Computed values

Formula & Space group & Method & V/N [A^3/atom] \\
\hline
LaAuZn & Pnma & HSE & 23.1 \\